DFT results

## Co3Fe2MnNi6 [Pmm2, no. 25]
DFT-PBEsol results
volume: 11 Å³ per atom

## Si4TaTi2Zr [Cmmm, no. 65], biaxial ε∥ = -1.5%, (001) plane
DFT-PBEsol results
volume: 15 Å³ per atom